Q: What does r²SCAN+rVV10 give for W₃MoS₈ (P6̄m2) (at 300 K)?
A: The median phonon MFP for thermal transport is 370 nm, the median group velocity v_g of the heat carriers is 3.1 km/s and the median lifetime of the phonons responsible for heat conduction is 73 ps.

Task: estimate the DFT (r2SCAN) result for Cu₂ScInO₄ (P3̄m1) (at 600 K).
Answer: median phonon MFP for thermal transport 59 nm, median group velocity v_g of the heat carriers 3.1 km/s and median lifetime of the phonons responsible for heat conduction 17 ps

Q: What does r²SCAN+rVV10 give for AgMgGaSe3 (Cm) (at 300 K)?
A: The median phonon MFP for thermal transport is 15 nm, the median group velocity v_g of the heat carriers is 1.7 km/s and the median lifetime of the phonons responsible for heat conduction is 8.7 ps.

Q: What does DFT (r2SCAN) give for MgCrN2 (P63/mmc) (at 300 K)?
A: The median phonon MFP for thermal transport is 62 nm, the median group velocity v_g of the heat carriers is 5.5 km/s and the median lifetime of the phonons responsible for heat conduction is 11 ps.

Q: What does r²SCAN+rVV10 give for Sb2S3 (C2/m) (at 300 K)?
A: The median phonon MFP for thermal transport is 11 nm, the median group velocity v_g of the heat carriers is 1.8 km/s and the median lifetime of the phonons responsible for heat conduction is 6.3 ps.

Task: estimate the r²SCAN+U result for MgMn3O7 (R-3) (at 300 K).
Answer: median phonon MFP for thermal transport 150 nm, median group velocity v_g of the heat carriers 4.7 km/s and median lifetime of the phonons responsible for heat conduction 28 ps

Q: What does DFT (r2SCAN) give for perovskite YGaO3 (Pnma) (at 600 K)?
A: The median phonon MFP for thermal transport is 17 nm, the median group velocity v_g of the heat carriers is 3.5 km/s and the median lifetime of the phonons responsible for heat conduction is 3.9 ps.

Task: estimate the r²SCAN+U result for MgFeCrO4 (P4122) (at 300 K).
Answer: median phonon MFP for thermal transport 160 nm, median group velocity v_g of the heat carriers 4.4 km/s and median lifetime of the phonons responsible for heat conduction 32 ps

Q: What does DFT (r2SCAN) give for Li₂Si₂O₅ (Pbcn) (at 300 K)?
A: The median phonon MFP for thermal transport is 62 nm, the median group velocity v_g of the heat carriers is 4.1 km/s and the median lifetime of the phonons responsible for heat conduction is 15 ps.

Task: estimate the DFT (r2SCAN) result for Ti(TeO₃)₂ (P2₁/c) (at 300 K).
Answer: median phonon MFP for thermal transport 5.2 nm, median group velocity v_g of the heat carriers 2.0 km/s and median lifetime of the phonons responsible for heat conduction 3.0 ps

Q: What does r²SCAN+rVV10 give for ZrSeS (P3m1) (at 300 K)?
A: The median phonon MFP for thermal transport is 67 nm, the median group velocity v_g of the heat carriers is 3.0 km/s and the median lifetime of the phonons responsible for heat conduction is 21 ps.

Q: What does r²SCAN+rVV10 give for delta-GeS2 (I41/acd) (at 300 K)?
A: The median phonon MFP for thermal transport is 34 nm, the median group velocity v_g of the heat carriers is 2.1 km/s and the median lifetime of the phonons responsible for heat conduction is 15 ps.

Q: What does r²SCAN+U give for columbite-type NiNb₂O₆ (at 300 K)?
A: The median phonon MFP for thermal transport is 39 nm, the median group velocity v_g of the heat carriers is 3.2 km/s and the median lifetime of the phonons responsible for heat conduction is 9.7 ps.

Task: estimate the DFT (r2SCAN) result for Sr2CaWO6 (P21/c) (at 300 K).
Answer: median phonon MFP for thermal transport 28 nm, median group velocity v_g of the heat carriers 2.9 km/s and median lifetime of the phonons responsible for heat conduction 8.0 ps

Task: estimate the DFT (r2SCAN) result for NbV2Al (Fm-3m) (at 600 K).
Answer: median phonon MFP for thermal transport 29 nm, median group velocity v_g of the heat carriers 3.0 km/s and median lifetime of the phonons responsible for heat conduction 9.6 ps

Q: What does DFT (r2SCAN) give for Rb₂CaP₂O₆ (R3̄m) (at 600 K)?
A: The median phonon MFP for thermal transport is 2.2 nm, the median group velocity v_g of the heat carriers is 2.4 km/s and the median lifetime of the phonons responsible for heat conduction is 1.1 ps.

Task: estimate the DFT (r2SCAN) result for Sr₂Zn₂Sb₂O (P6₃/mmc) (at 300 K).
Answer: median phonon MFP for thermal transport 16 nm, median group velocity v_g of the heat carriers 1.8 km/s and median lifetime of the phonons responsible for heat conduction 9.8 ps

Q: What does DFT (r2SCAN) give for Sr₂CdZnO₂S₂ (P3m1) (at 300 K)?
A: The median phonon MFP for thermal transport is 24 nm, the median group velocity v_g of the heat carriers is 2.2 km/s and the median lifetime of the phonons responsible for heat conduction is 11 ps.

Task: estimate the DFT (r2SCAN) result for La₂SiO₄Se (Pbcm) (at 600 K).
Answer: median phonon MFP for thermal transport 2.9 nm, median group velocity v_g of the heat carriers 1.9 km/s and median lifetime of the phonons responsible for heat conduction 1.9 ps

Task: estimate the DFT (r2SCAN) result for MnGaCr₄S₈ (F4̄3m) (at 600 K).
Answer: median phonon MFP for thermal transport 48 nm, median group velocity v_g of the heat carriers 3.1 km/s and median lifetime of the phonons responsible for heat conduction 11 ps

Q: What does DFT (r2SCAN) give for DyTiO₃Cl (C2/m) (at 300 K)?
A: The median phonon MFP for thermal transport is 20 nm, the median group velocity v_g of the heat carriers is 2.6 km/s and the median lifetime of the phonons responsible for heat conduction is 7.3 ps.

Q: What does r²SCAN+U give for orthorhombic GdMn₂O₅ (at 600 K)?
A: The median phonon MFP for thermal transport is 43 nm, the median group velocity v_g of the heat carriers is 3.3 km/s and the median lifetime of the phonons responsible for heat conduction is 9.7 ps.

Q: What does r²SCAN+rVV10 give for Zn₄TeSe₃ (P4̄3m) (at 300 K)?
A: The median phonon MFP for thermal transport is 170 nm, the median group velocity v_g of the heat carriers is 2.2 km/s and the median lifetime of the phonons responsible for heat conduction is 64 ps.

Task: estimate the r²SCAN+rVV10 result for Sr₆Te₃Se₂S (C2/m) (at 600 K).
Answer: median phonon MFP for thermal transport 18 nm, median group velocity v_g of the heat carriers 2.0 km/s and median lifetime of the phonons responsible for heat conduction 8.1 ps